Calculated properties

amorphous SiO2 with 4.1 OH per nm², C atom (in C4H12N, which has no bond to the surface; bonded to 2 H, N and C; one of 2 alike) of reacted HNEt2 (turned into C4H12N (with H from the slab, with no bond to the surface)), coverage 0.69 per nm² / HSE06 ΔSCF on r2SCAN+rVV10 geometries (remark: not checked against measurements; one small patch, and a learned potential made the glass; the surface is metastable, as it has a lower form; other products may be lower) / core-level C 1s binding-energy shift (relative to C bonded to 2 H, N and C in gaseous HNEt2) 1.02 eV
bare Mo(110), C atom (bonded to 2 O, and to 2 Mo of the surface) of intact adsorbed CO2, coverage 0.89 per nm² / r2SCAN ΔSCF on r2SCAN+rVV10 geometries (remark: not checked against measurements; at best metastable, as a reacted form is lower) / C 1s chemical shift from carbon bonded to 2 O in the free CO2 molecule, vacuum-referenced by adding the adsorbate-free surface's work function -7.44 eV / carbon 1s chemical shift (initial-state part, relative to carbon bonded to 2 O in CO2 vapour, after adding the work function of the surface without adsorbates) -1.59 eV / final-state (FS) term of the C 1s CLS (ref. C bound to 2 O in CO2 gas, adsorbate-free surface WF added) -5.85 eV